DFT results

r2SCAN gives HfRaSi3O9 [P-6c2] a n(Hf 5d) per atom summed over filled states of 1.7, a mean energy of the filled hafnium 5d states measured from the valence band edge of -3.28 eV, a n(Si 3p) per atom summed over filled states of 0.9, a mean energy of the filled silicon 3p states measured from the valence band edge of -4.32 eV, a n(O 2p) per atom summed over filled states of 5.2 and a mean energy of the filled oxygen 2p states measured from the valence band edge of -2.53 eV. r2SCAN+rVV10 predicts that Ba2CrThTe7 (barium chromium thorium telluride) [Pnma] has an average partial charge on barium by Bader partitioning of 1.43 e, an average partial charge on chromium by Bader partitioning of 1.02 e, an average partial charge on thorium by Bader partitioning of 1.99 e and an average partial charge on tellurium by Bader partitioning of -0.84 e.